GGA-PBEsol predicts that La<sub>2</sub>Fe<sub>2</sub>Al<sub>2</sub>C [C2/m] has an elastic Debye temperature of 296.1 K.
GGA-PBEsol predicts that B<sub>6</sub>N<sub>5</sub>P [Pmm2] has a density of states within about 0.4 eV of the Fermi level of 0.011 states/eV per atom.
LDA gives BaMg<sub>2</sub>AgSi [Fmm2] a volume of 24 Å³ per atom.
GGA-PBEsol gives Y<sub>3</sub>Ir<sub>2</sub>NiAl<sub>3</sub> [P-62m] a density of states within about 0.2 eV of the Fermi level of 0.617 states/eV per atom, a shear modulus (Hill average) of 42.14 GPa, a Young's modulus (Hill average) of 113.3 GPa, an elastic constant C11 of 164.2 GPa, an elastic constant C12 of 89.10 GPa and an elastic constant C13 of 107.4 GPa.
HSE gives a neutral Zn-on-Al antisite (site 2 of 3) in Ta2Zn3Al3 [Pmmm] (32-atom cell) a density of states within about 0.4 eV of the Fermi level of 0.220 states/eV per atom.
r²SCAN gives Ta<sub>3</sub>Mo(001) surface [Imma] (9.2 Å thick film) a mean distance to the nearest neighbour of 2.766 Å, a distance between the film's outermost nuclei of 6.884 Å and a shortest distance between two atoms of 2.737 Å.
mBEEF gives Fe<sub>7</sub>GaAl<sub>4</sub>(10-10) surface [P-3m1] (3.5 Å thick film) a density of states within about 0.2 eV of the Fermi level of 0.582 states/eV per atom, a spin polarisation near the Fermi level of -23.93 % and a largest spin moment on one atom of 2.768 μB.
SevenNet-0 (machine-learned potential) gives BaAlNbO<sub>5</sub> [C2/c] a bulk modulus of 118 GPa.